(100)-oriented perovskite CaSnO$_{3}$ surface, film thickness 11.4 Å
functional: r²SCAN+rVV10
γ$_{surf}$: 1.7 J/m2

Co$_{3}$Pt$_{2}$Pd$_{2}$Ni intermetallic (space group #115), aluminum on the cobalt site (Al$_{Co}$) (site 3 of 3), on 1 of 12 sublattice sites
functional: PBEsol
ΔE$_{sub}$: -2.2 eV

RhNi3Al4 (space group P4/mmm)
functional: PBEsol
lowest Γ-point phonon frequency excluding acoustic modes (imaginary reported as negative): 108.3 cm-1

La$_{5}$Si$_{2}$Te (space group #69)
functional: HSE06
DOS near E$_{F}$ (about ±0.4 eV): 0.992 states/eV per atom